Task: estimate the PET-OMat-S (machine-learned potential) result for Cu2PdSc2 (No. 139).
Answer: bulk modulus 104 GPa

Task: estimate the r²SCAN result for a CaI4Li2(110) slab (No. 12) (film 13.0 angstroms in thickness).
Answer: electron affinity 2.43 eV

Q: What does PET-MAD-S 1.6+D3(BJ) (machine-learned potential) give for ordered In0.75Ga0.25As0.25P0.25Sb0.5 (No. 38)?
A: The formation energy is -0.23 eV per atom.

Q: What does PET-OMAD-S (machine-learned potential) give for Au6Cu5In4Pd (No. 69)?
A: The shear modulus (Hill average) is 22.09 GPa, the Young's modulus (Hill average) is 62.60 GPa, the highest zone-centre vibration of the computed cell is 191.1 cm⁻¹, the energy of mixing from Pd3Au3In2 and Cu3Au3In2 in the Pmmm structure is -2.223 meV/atom, the Poisson's ratio (Hill average) is 0.417 and the longitudinal speed of sound in a polycrystal is 3.401 km/s.